DFT results

When the reaction HfCp(OMe)3 → Hf(C5H5)(OMe)2* + OMe* (HfCp(OMe)3 = (cyclopentadienyl)trimethoxohafnium) at a full inhibitor layer of (dimethylamino)trimethylsilane (bound by SiMe3(NMe2) → SiC5H14N* + ½ H2; 1.9 per nm²) on bare Ru(0001) (1.57 nm² cell) is calculated with optB88-vdW//r2SCAN+rVV10 (remark: not checked against measurements; from a constrained structure, not a true saddle; the inhibitors move aside, over an unknown barrier), the transition-state energy relative to the separated reactants is -0.18 eV and the shift of the transition-state energy by the inhibitor, inhibited less uninhibited surface, each at its best site is 1.75 eV.
We ran PBEsol on LuPtSi (Pnma) (r2SCAN structure, axes b < a < c) and found that its ballistic conductance per unit area across the (111) plane is 0.517 ×10¹⁵ S/m².
When the reaction GeH3C4H9(g) → GeH2C4H9* + H* (dissociative adsorption) at two bonded surface atoms (bare Ge and bare Ge) on otherwise H-covered Ge(110) (1.36 nm² cell) is calculated with HSE06-D3(BJ)//r2SCAN+rVV10 (remark: r2SCAN+rVV10 missed its lab check on barriers), the forward reaction barrier from the adsorbed state is 0.72 eV, the transition-state energy relative to the separated reactants is -0.04 eV, the reverse activation energy is 2.05 eV and the energetic span δE, max(Ej − Ei) with state j after state i is 0.72 eV.
We ran HSE06 on r2SCAN+rVV10 geometries on tetragonal P42/nmc Hf0.5Zr0.5O2 with Ge substituting 9.38% of the cations (relaxed lattice parameters and positions (zero stress), one Zr15Hf14Ge3O64 SQS, no configurational averaging) (remark: not checked against measurements) and found that its calculated band gap Eg (counting any defect levels) is 5.88 eV.
When the etch step (*N)2(*NH)SiBr + HF(g) → (*N)2(*NH)SiF + HBr(g) (HF replacing Br) on β-phase Si3N4 (0001) surface functionalized with NH2 at 6.0 groups/nm² and NH at 6.0 groups/nm² (computational cell spanning 1.50 nm² in the surface plane) is calculated with r2SCAN+rVV10 (remark: this method missed its lab check on barriers), the ΔE‡ relative to the adsorbed reactants is 1.50 eV, the transition-state energy relative to the separated reactants is 0.74 eV and the reverse barrier height measured from the adsorbed product state is 1.72 eV.
We ran r2SCAN+rVV10 on Ti-doped antipolar orthorhombic Pbca Hf0.5Zr0.5O2 with 37.5% of the cation sites occupied by Ti (relaxed lattice parameters and positions (zero stress), one Ti12Hf10Zr10O64 SQS, no configurational averaging) and found that its mean Bader charge on Ti atoms is 2.35 e, its mean Bader charge on Hf atoms is 2.72 e, its mean Bader charge on Zr atoms is 2.68 e and its mean Bader charge on O atoms is -1.29 e.
When a free-standing (-101) film of 8 cation layers cut from monoclinic (P21/c) Hf0.5Zr0.5O2 (Hf and Zr in alternate planes, at +1.5% biaxial strain, bare) is calculated with r2SCAN+rVV10 (remark: not checked against measurements), the average bond length d_avg in cation layer 1 from the surface (mean of both sides of the slab) is 2.042 angstrom, the average bond length d_avg in cation layer 2 from the surface (mean of both sides of the slab) is 2.141 angstrom, the average bond length d_avg in cation layer 3 from the surface (mean of both sides of the slab) is 2.170 angstrom and the average bond length d_avg in cation layer 4 from the surface (mean of both sides of the slab) is 2.141 angstrom.
When an isolated neutral Nb–Xe atom pair (different orbitals for different spins, lowest state found) is calculated with scalar-relativistic r2SCAN, the N↑ − N↓ at 1.4 Å separation is 5, the N↑ − N↓ at 1.5 Å separation is 5, the N↑ − N↓ at 1.6 Å separation is 5, the N↑ − N↓ at 1.8 Å separation is 5, the N↑ − N↓ at 2 Å separation is 5 and the N↑ − N↓ at 2.2 Å separation is 5.